{"compound": "α-As2Te3", "space_group": "C2/m", "system": "interstitial Mg", "method": "DD-RSH-CAM", "remark": "the guest may have taken a host atom's site", "r_min(Mg–As), charge state q = 0 [Å]": 2.59}
{"compound": "cubic boron monoarsenide", "space_group": "#216", "system": "magnesium atom occupying a boron lattice site", "method": "r2SCAN", "remark": "this charge state isn't settled", "r_min(Mg–As), charge state q = 0 [Å]": 2.30, "magnitude of the Mg displacement from its lattice site for defect charge 0 [Å]": 0.04}